Bis(acetylacetonato)dicarbonylruthenium adsorbed on a full inhibitor layer of bis(dimethylamino)dimethylsilane (bound by SiMe2(NMe2)2 + H* → SiC4H12N* + C2H7N; 2.1 per nm²) on amorphous SiO2 with 4.1 OH per nm² (1.45 nm² cell, gas at 10 Pa) was studied in transition-state theory on ωB97M-V//r2SCAN+rVV10 (remark: not checked against measurements; one patch of a glass that a learned potential made; the slab has a lower form; with estimated vibrations), where its log10 θ$_{mol}$,eq (fractional, non-reactive) at 250 °C equals -7.3. B solute at the fcc Rh Σ7 (321)[-111] STGB (interstitial occupancy, solute areal density of 3.7×10¹⁴ cm⁻²) was studied in r2SCAN + Landauer transport (remark: this method missed its lab check on pure metals' clean boundaries; may not be converged), where its excess specific resistance relative to the clean boundary equals -0.023 fΩ m², its specific resistance (resistance × area) equals 0.480 fΩ m², its mean electron reflection probability equals 52.6 % and its areal Landauer conductance equals 1.096 ×10¹⁵ S/m². Within RPBE//rev-vdW-DF2, *N(CH$_3$)$_2$ → *CH$_3$NCH$_2$ + *H on Al$_3$Ta(110) (Al-terminated) (remark: not checked against measurements) is found to have a reaction energy for separately adsorbed reactants and products of 1.18 eV. An In atom (bonded to 6 O; 3.90 Å from the defect) (the lower in coupling of 2 such) at an O vacancy holding one H (charge -1; as H on metal; the missing O was bonded to 1 In, 1 Ga and 1 Zn; nearest metals In at 1.7 Å, Ga at 1.8 Å, Zn at 2.1 Å, Zn at 2.8 Å and Ga at 3.1 Å) in a-InGaZnO$_4$ cooled at a rate of 3 × 10¹² K/s was studied in HSE06 on r2SCAN geometries (remark: such values missed their lab check, which had only other elements; a learned potential made the glass; metals trap two of the electrons, and in HSE06 such forms are almost never as stable as charge +1), where its ¹¹⁵In nuclear quadrupole coupling constant (C_Q) equals 161 MHz. the gas-phase dissociation SiCpCl2 → SiCl2 + Cp was studied in PBE0-D3(BJ)//ωB97X-D3(BJ) (remark: not checked against measurements), where its D_0 equals 1.41 eV. Within r2SCAN+rVV10, butylphosphonic acid adsorbed on bare Cu(111) (1.48 nm² cell) is found to have a d$_{min}$(O_molecule–Cu_surface) of 2.03 Å and a net Bader charge of the adsorbed molecule of -0.06 e. Within PBE0-D3(BJ) on r2SCAN+rVV10 geometries, one Kr atom in Si$_3$N$_4$ in the amorphous state (bottleneck geometry for a single cell: centre to nearest atom of the empty glass 1.59 Å, ring composition 7 Si and 7 N, shortest guest–glass separation Kr···N 2.48 Å) (remark: not checked against measurements; a learned potential made the glass; bonds of the glass change) is found to have an energy barrier for permeation from the gas phase to the highest saddle point on the most favourable path through the glass of 9.25 eV and a diffusion activation energy E$_D$ (maximum along the most favourable pathway through the glass, measured from the most stable site) of 7.64 eV. Si3Ge (P-4m2) with Ga on 4.17% of the Si sites (1.5×10²¹ cm⁻³) (ordered alloy, periodic array of neutral dopants, site beside 2 Si and 2 Ge, at the undoped r2SCAN lattice, site symmetry mm2) was studied in r²SCAN (remark: not checked against measurements; another form is close in energy, and other methods may prefer it), where its spin–orbit coupling (SOC) contribution to the depth of E$_F$ below the valence band top for the pure host with rigid bands at the same hole density equals 0.037 eV.